DFT results

## otherwise H-covered Si(001)-2×1 with rebonded SB steps, reaction B(CH3)3(g) → B(CH3)2* + CH3* (dissociative adsorption) at two neighbouring rebonded atoms at a step's foot (bare Si and bare Si), 4.73 nm² cell
transition-state theory on RPBE//r2SCAN+rVV10 results
remark: r2SCAN+rVV10 missed its lab check on barriers
common logarithm of the barrier-crossing frequency per free site, in s⁻¹, from the gas at 1 Torr and 400 °C: -2.5
common logarithm of the barrier-crossing frequency per free site, in s⁻¹, from the gas at 1 Torr and 600 °C: -1.9
common logarithm of the barrier-crossing frequency per free site, in s⁻¹, from the gas at 1 Torr and 800 °C: -1.4
common logarithm of the barrier-crossing frequency per free site, in s⁻¹, from the gas at 1 Torr and 1000 °C: -1.1